Calculated properties

hcp Pb, relaxed using the r2SCAN functional | r2SCAN + spin-orbit coupling | product of bulk resistivity and electron mean free path for current along a, with constant mean free path 9.32 ×10⁻¹⁶ Ω m² | ρ₀λ product along c (constant mean free path approximation) 9.09 ×10⁻¹⁶ Ω m² | resistivity-mean free path product ρλ in the constant-λ approximation (from the orientationally averaged conductivity) 9.24 ×10⁻¹⁶ Ω m²
Os2B3 in P63/mmc, relaxed using the r2SCAN functional | HSE06 | product of bulk resistivity and electron mean free path for current along a, with constant mean free path 13.8 ×10⁻¹⁶ Ω m² | ρ₀λ product along c (constant mean free path approximation) 22.8 ×10⁻¹⁶ Ω m² | resistivity-mean free path product ρλ in the constant-λ approximation (from the orientationally averaged conductivity) 15.9 ×10⁻¹⁶ Ω m²
Ca2InN in Cmcm, r²SCAN geometry, a < c < b setting | PBEsol | product of bulk resistivity and electron mean free path for current along a, with constant mean free path 16.4 ×10⁻¹⁶ Ω m² | resistivity–mean free path product for transport along b, constant-λ approximation 437 ×10⁻¹⁶ Ω m² | ρ₀λ product along c (constant mean free path approximation) 30.9 ×10⁻¹⁶ Ω m² | resistivity-mean free path product ρλ in the constant-λ approximation (from the orientationally averaged conductivity) 31.3 ×10⁻¹⁶ Ω m²
Co2Al9 in P21/c, r2SCAN structure, axes a < b < c | r2SCAN | resistivity-mean free path product ρλ in the constant-λ approximation (from the orientationally averaged conductivity) 26.2 ×10⁻¹⁶ Ω m²
Pd2Si in P-62m, relaxed using the r2SCAN functional | r2SCAN | product of bulk resistivity and electron mean free path for current along a, with constant mean free path 21.9 ×10⁻¹⁶ Ω m² | ρ₀λ product along c (constant mean free path approximation) 14.3 ×10⁻¹⁶ Ω m² | resistivity-mean free path product ρλ in the constant-λ approximation (from the orientationally averaged conductivity) 18.6 ×10⁻¹⁶ Ω m²
ScPdSn in P-62c, relaxed using the r2SCAN functional | r2SCAN + spin-orbit coupling | product of bulk resistivity and electron mean free path for current along a, with constant mean free path 74.2 ×10⁻¹⁶ Ω m² | ρ₀λ product along c (constant mean free path approximation) 22.9 ×10⁻¹⁶ Ω m² | resistivity-mean free path product ρλ in the constant-λ approximation (from the orientationally averaged conductivity) 42.5 ×10⁻¹⁶ Ω m²
Zr4NiP in P4/mcc, relaxed using the r2SCAN functional | r2SCAN | product of bulk resistivity and electron mean free path for current along a, with constant mean free path 20.1 ×10⁻¹⁶ Ω m² | ρ₀λ product along c (constant mean free path approximation) 15.3 ×10⁻¹⁶ Ω m² | resistivity-mean free path product ρλ in the constant-λ approximation (from the orientationally averaged conductivity) 18.2 ×10⁻¹⁶ Ω m²
Rh3Te2 in Cmcm, r²SCAN geometry, a < c < b setting | LAK | product of bulk resistivity and electron mean free path for current along a, with constant mean free path 10.1 ×10⁻¹⁶ Ω m² | resistivity–mean free path product for transport along b, constant-λ approximation 22.2 ×10⁻¹⁶ Ω m² | ρ₀λ product along c (constant mean free path approximation) 22.8 ×10⁻¹⁶ Ω m² | resistivity-mean free path product ρλ in the constant-λ approximation (from the orientationally averaged conductivity) 16.0 ×10⁻¹⁶ Ω m²